First-principles data

pristine (001) facet of m-HfO2, Si atom (in C3H9Si; bonded to 3 C, and to O of the surface) of reacted SiHMe3 (split into C3H9Si (on Hf and O) and H (on Hf)), coverage 0.95 per nm² by HSE06 ΔSCF on r²SCAN+rVV10 geometries (remark: not checked against measurements; the surface is metastable, as it has a lower form; other products may be lower) -> core-level Si 2p3/2 binding-energy shift (relative to Si bonded to H and 3 C in gaseous SiHMe3) 0.61 eV
amorphous Al2O3 with 7.2 F per nm², Si atom (bonded to H and 3 Cl) of intact adsorbed SiHCl3, coverage 0.90 per nm² by r²SCAN ΔSCF on r²SCAN+rVV10 geometries (remark: not checked against measurements; one small patch, and a learned potential made the glass; the surface is metastable, as it has a lower form; at best metastable, as a reacted form is lower) -> shift in silicon 2p3/2 binding energy from that of silicon bonded to H and 3 Cl in SiHCl3 vapour 0.10 eV, initial-state contribution to the Si 2p3/2 core-level shift relative to Si bonded to H and 3 Cl in gaseous SiHCl3 0.90 eV, final-state effect on the Si 2p3/2 BE shift, referenced to Si bonded to H and 3 Cl in the gas-phase SiHCl3 molecule -0.80 eV
bare Cu(100) surface, Si atom (in ClH2Si; bonded to 2 H and Cl, and to 4 Cu of the surface) of the adsorbed product of the step SiH2Cl2 → SiH2Cl* + Cl*, coverage 0.99 per nm² by PBEsol ΔSCF on r²SCAN+rVV10 geometries (remark: not checked against measurements; the product may have lower forms) -> vacuum-referenced Si 2p3/2 binding-energy shift (work function of the adsorbate-free surface added) vs. gas-phase SiH2Cl2 (Si bonded to 2 H and 2 Cl) -3.52 eV
bare Pd(111) surface, Si atom (in SiH; bonded to H, and to 3 Pd of the surface) of the adsorbed product of the step SiH4 → SiH3* + H*, coverage 0.95 per nm² by PBEsol ΔSCF on r²SCAN+rVV10 geometries (remark: not checked against measurements; the product may have lower forms) -> XPS chemical shift of Si 2p3/2 vs. Si bonded to 4 H in SiH4(g) (adsorbate-free surface work function added) -1.78 eV
clean (10-10) surface of wurtzite ZnO, Si atom (in H4Si2; bonded to 2 H and Si, and to O of the surface; one of 2 alike) of reacted Si2H6 (split into H4Si2 (on O and Zn) and 2 × H (on Zn)), coverage 0.75 per nm² by PBEsol ΔSCF on r²SCAN+rVV10 geometries (remark: not checked against measurements; other products may be lower) -> BE(Si 2p3/2) − BE(Si 2p3/2, Si bonded to 3 H and Si in Si2H6 gas) -0.26 eV
bare GaN(10-10) surface, Si atom (in C4H13N2Si; bonded to H and 2 N, and to N of the surface) of reacted SiH(NMe2)3 (split into C4H13N2Si (on Ga and N) and C2H6N (on Ga)), coverage 1.01 per nm² by PBEsol ΔSCF on r²SCAN+rVV10 geometries (remark: not checked against measurements; other products may be lower) -> ΔBE(Si 2p3/2) relative to Si bonded to H and 3 N in gas-phase SiH(NMe2)3 0.31 eV
clean Ge(100)-p(2×2) with buckled dimers, Si atom (bonded to 4 O) of intact adsorbed Si(OEt)4, coverage 0.78 per nm² by r²SCAN ΔSCF on r²SCAN+rVV10 geometries (remark: not checked against measurements) -> core-level Si 2p3/2 binding-energy shift (relative to Si bonded to 4 O in gaseous Si(OEt)4) 0.33 eV, initial-state part of the Si 2p3/2 shift (relative to Si bonded to 4 O in gaseous Si(OEt)4) 1.68 eV, final-state (screening) part of the Si 2p3/2 shift (relative to Si bonded to 4 O in gaseous Si(OEt)4) -1.35 eV
Si0.5Ge0.5(100) with OH and H coadsorbed at the Si and Ge sites, respectively, of every dimer, on alternate sides of the row, Si atom (in Cl5Si2; bonded to 2 Cl and Si, and to O of the surface) of the adsorbed product of the step O-H* + Si2Cl6 → O-Si(SiCl3)Cl2* + HCl (SiCl3 = trichlorosilyl), coverage 0.82 per nm² by HSE06 ΔSCF on r²SCAN+rVV10 geometries (remark: not checked against measurements; one random arrangement of the alloy; the product may have lower forms) -> BE(Si 2p3/2) − BE(Si 2p3/2, Si bonded to 3 Cl and Si in Si2Cl6 gas) -1.85 eV
bare Cu2O(111) surface, Si atom (in SiH3; bonded to 3 H, and to 3 Cu of the surface) of reacted Si2H6 (split into SiH3 (on Cu and O) and SiH3 (on Cu)), coverage 0.81 per nm² by r²SCAN ΔSCF on r²SCAN+rVV10 geometries (remark: not checked against measurements; another termination may be more stable; the surface is metastable, as it has a lower form; includes a rearrangement of the slab; other products may be lower) -> BE(Si 2p3/2) − BE(Si 2p3/2, Si bonded to 3 H and Si in Si2H6 gas) -1.19 eV, initial-state Si 2p3/2 binding energy shift with respect to Si bound to 3 H and another Si in gaseous Si2H6 1.11 eV, relaxation contribution to the Si 2p3/2 chemical shift, referenced to silicon bonded to 3 H and one Si in the free Si2H6 molecule -2.30 eV
bare TiN(100) surface, Si atom (bonded to 2 H, and to N of the surface) of intact adsorbed SiH2, coverage 0.86 per nm² by RPBE ΔSCF on r²SCAN+rVV10 geometries (remark: not checked against measurements) -> XPS chemical shift of Si 2p3/2 vs. Si bonded to 2 H in SiH2(g) (adsorbate-free surface work function added) -5.19 eV
a-SiO2 (4.1 OH/nm²), Si atom (in a molecule with no bond to the surface; bonded to O and 3 C) of intact adsorbed SiMe3(OH), coverage 0.69 per nm² by HSE06 ΔSCF on r²SCAN+rVV10 geometries (remark: not checked against measurements; one small patch, and a learned potential made the glass; the surface is metastable, as it has a lower form) -> core-level Si 2p3/2 binding-energy shift (relative to Si bonded to O and 3 C in gaseous SiMe3(OH)) -0.29 eV
bare GaAs(110) surface, Si atom (in Cl5Si2; bonded to 3 Cl and Si) of reacted Si2Cl6 (split into Cl5Si2 (on As) and Cl (on Ga)), coverage 0.74 per nm² by HSE06 ΔSCF on r²SCAN+rVV10 geometries (remark: not checked against measurements; other products may be lower) -> BE(Si 2p3/2) − BE(Si 2p3/2, Si bonded to 3 Cl and Si in Si2Cl6 gas) -1.32 eV
bare In0.5Ga0.5As(110) surface, Si atom (in Cl5Si2; bonded to 3 Cl and Si) of reacted Si2Cl6 (split into Cl5Si2 (on As) and Cl (on Ga)), coverage 0.69 per nm² by r²SCAN ΔSCF on r²SCAN+rVV10 geometries (remark: not checked against measurements; the alloy is an ordered stand-in; other products may be lower) -> BE(Si 2p3/2) − BE(Si 2p3/2, Si bonded to 3 Cl and Si in Si2Cl6 gas) -1.35 eV, initial-state Si 2p3/2 binding energy shift with respect to Si bound to 3 Cl and another Si in gaseous Si2Cl6 0.13 eV, relaxation contribution to the Si 2p3/2 chemical shift, referenced to silicon bonded to 3 Cl and one Si in the free Si2Cl6 molecule -1.48 eV
bare Al(111) surface, Si atom (bonded to 3 Cl and Si) of intact adsorbed Si2Cl6, coverage 0.91 per nm² by r²SCAN ΔSCF on r²SCAN+rVV10 geometries (remark: not checked against measurements; partly dissociated, with a bond stretched by over 18%; at best metastable, as a reacted form is lower) -> Si 2p3/2 binding energy shift with respect to Si bound to 3 Cl and another Si in gaseous Si2Cl6 (adsorbate-free surface's work function added) -2.69 eV, initial-state contribution to the Si 2p3/2 core-level shift relative to Si bonded to 3 Cl and Si in gas-phase Si2Cl6 (work function of the adsorbate-free surface added) -0.73 eV, screening contribution to the Si 2p3/2 binding energy shift with respect to Si bound to 3 Cl and Si in gaseous Si2Cl6 (adsorbate-free surface work function added) -1.96 eV
bare C54-TiSi2(001), Si atom (bonded to H, and to 2 Si and 2 Ti of the surface) of intact adsorbed SiH3, coverage 0.64 per nm² by r²SCAN ΔSCF on r²SCAN+rVV10 geometries (remark: not checked against measurements; the thin slab distorts; the surface is metastable, as it has a lower form) -> XPS chemical shift of Si 2p3/2 vs. Si bonded to 4 H in SiH4(g) (adsorbate-free surface work function added) -3.32 eV, initial-state Si 2p3/2 binding energy shift (vs. Si bound to 4 H in gaseous SiH4, work function of the adsorbate-free surface added) 0.37 eV, final-state (FS) term of the Si 2p3/2 CLS (ref. Si bound to 4 H in SiH4 gas, adsorbate-free surface WF added) -3.69 eV
clean β-Si3N4(0001) surface, Si atom (in Cl4Si2; bonded to 3 Cl and Si, and to N of the surface) of reacted Si2Cl6 (split into Cl4Si2 (on N and Si) and 2 × Cl (on Si)), coverage 0.67 per nm² by HSE06 ΔSCF on r²SCAN+rVV10 geometries (remark: not checked against measurements; the surface is metastable, as it has a lower form; other products may be lower) -> BE(Si 2p3/2) − BE(Si 2p3/2, Si bonded to 3 Cl and Si in Si2Cl6 gas) -0.68 eV
clean β-Ga2O3(010) surface, Si atom (in Cl2HSi; bonded to H and 2 Cl, and to O of the surface) of reacted SiHCl3 (split into Cl2HSi (on Ga and O) and Cl (on Ga)), coverage 0.73 per nm² by PBEsol ΔSCF on r²SCAN+rVV10 geometries (remark: not checked against measurements; the surface is metastable, as it has a lower form; other products may be lower) -> shift in silicon 2p3/2 binding energy from that of silicon bonded to H and 3 Cl in SiHCl3 vapour -0.48 eV
Ru(0001) surface with a monolayer of hydrogen adsorbed at fcc hollow sites, Si atom (in a molecule with no bond to the surface; bonded to N and 3 C) of intact adsorbed SiMe3(NMe2), coverage 0.99 per nm² by r²SCAN ΔSCF on r²SCAN+rVV10 geometries (remark: not checked against measurements; the hole is probably overscreened in this small cell) -> core-level Si 2p3/2 binding-energy shift (relative to Si bonded to N and 3 C in gaseous SiMe3(NMe2), after adding the adsorbate-free surface's work function) -0.68 eV, final-state (screening) part of the Si 2p3/2 shift (relative to Si bonded to N and 3 C in gaseous SiMe3(NMe2), after adding the adsorbate-free surface's work function) -1.29 eV
bare W(110) surface, Si atom (bonded to 2 Cl, and to 4 W of the surface) of intact adsorbed SiH2Cl2, coverage 0.88 per nm² by PBEsol ΔSCF on r²SCAN+rVV10 geometries (remark: not checked against measurements; at best metastable, as a reacted form is lower) -> vacuum-referenced Si 2p3/2 binding-energy shift (work function of the adsorbate-free surface added) vs. gas-phase SiH2Cl2 (Si bonded to 2 H and 2 Cl) -2.76 eV
gaseous chlorosilane (SiH3Cl), Si atom (bonded to 3 H and Cl), isolated molecule by CCSD(T) with a fixed core hole on r²SCAN+rVV10 geometries -> Si 2p3/2 binding energy shift relative to Si bonded to 4 H in gas-phase SiH4 0.91 eV